According to MACE-MPA-0 (machine-learned potential), Mg3HfCo8 in P3m1 has a ΔHf of -0.13 eV atom⁻¹.
According to r2SCAN+D3(BJ), C6H6N4O2 in P-1 (at 4 GPa) (remark: doubtful: the cell isn't fully relaxed) has a me* of 2.15 m_0.
At the SevenNet-l3i5 (machine-learned potential) level, Pt7Ag4 in C2/m (remark: without LO-TO splitting) shows an ω_max(Γ) of 169 1/cm.
According to DFT (PBEsol), Cu2GeS3 in Imm2 (at 2.5 GPa) has a mean atomic volume of 17.6 Å³/atom.
According to DFT-LDA, Ge2C3 in C2/m has a calculated band-gap energy of 0.53 eV.
At the rSCAN level, Mo2Zr2S5Te3 in P3m1 shows a calculated band-gap energy of 0.00 eV.
At the SCAN level, PbZn4Se5 in I4/mmm shows a mean atomic volume of 21.1 Å³/atom.
At the SevenNet-l3i5 (machine-learned potential) level, MgTiCl6 in R-3 shows a bulk elastic modulus of 20 GPa.
According to DFT (r2SCAN), Pb2NiF6 in P-3m1 has a mean atomic volume of 13.1 Å³/atom.
According to HISS, TmBi2O4Cl in P4/mmm has a maximum atom-resolved spin moment of 1.949 Bohr magnetons.
According to DFT (PBEsol), Co3Ni3GeSi5 in Pmm2 ((001) plane strained biaxially by -1.5%, remaining dimensions unchanged) has a density of states N(E) averaged over approximately EF ± 0.4 eV of 0.406 states/eV per atom, an electron spin polarization in an energy window around EF of -18.11 %, a maximum atom-resolved spin moment of 0.461 Bohr magnetons, an energy relative to the unstrained structure of 7.482 meV per atom and an average of the two in-plane principal stresses (tension taken as positive) of -7.243 GPa.
At the DFT (PBEsol) level, UPtP2 in P4/nmm shows a bulk elastic modulus of 166 GPa.
According to DFT (PBEsol), NaBrF2 in R-3m (-1.2% biaxial strain in the (0001) plane) has a median optical transition energy of 7.806 eV, an energy relative to the unstrained structure of 1.089 meV per atom and an average of the two in-plane principal stresses (tension taken as positive) of -0.504 GPa.
At the HISS level, Ti4IrNiAl6 in Imm2 shows a mean atomic volume of 14.8 Å³/atom.
At the HSE06@PBE level, KBe2BO3Br2 in R32 shows a calculated lowest direct bandgap of 6.057 eV.
At the rev-vdW-DF2 level, HfNbPt2S8 in P2/m shows a density of states N(E) averaged over approximately EF ± 0.4 eV of 0.384 states/eV per atom.
At the B3PW91 level, Ti2Pd2GaSb in Ama2 (at 10 GPa) shows a calculated band-gap energy of 1.41 eV.
At the optB88-vdW level, Ta5WMn4 in P4/mmm shows a density of states N(E) averaged over approximately EF ± 0.2 eV of 0.527 states/eV per atom.
At the PET-OMat-S (machine-learned potential) level, LiMgSeH in R-3m shows a stiffness matrix element C44 of 12.87 GPa, a Poisson's ratio (Voigt–Reuss–Hill average) of 0.338, an aggregate compressional wave velocity VP of 4.088 km/s, a S-wave velocity of the polycrystalline material of 2.022 km/s and a Debye temperature from elastic constants of 254.9 K.
At the DFT-LDA level, CsNbCl3 in P6_3/mmc (lattice fixed to that of CsVCl3) (remark: doubtful: a missing or small moment may come from starting with too little spin, or none) shows a density of states N(E) averaged over approximately EF ± 0.2 eV of 1.492 states/eV per atom.
According to hybrid DFT (HSE06), Y2CoWO6 in R-3 (spins alternating (10-11) planes) (remark: doubtful: the cells may differ in a second way, such as a distortion that only some of them made, so their differences needn't come from the stated change) has a calculated band-gap energy of 0.62 eV.
According to mBEEF, Al4B2N4AsP in Cm (lattice fixed to that of Ga4B2N4AsP) has a calculated lowest direct bandgap of 1.743 eV.
At the hybrid DFT (HSE06) level, Cs2Ba2PAs in P4mm shows a stiffness matrix element C33 of 29.07 GPa, a stiffness matrix element C44 of 1.81 GPa and a Poisson's ratio (Voigt–Reuss–Hill average) of 0.352.
According to optB88-vdW, SrIr2P2 in I4/mmm (+3% strain applied along the [110] axis) has a density of states N(E) averaged over approximately EF ± 0.2 eV of 0.469 states/eV per atom.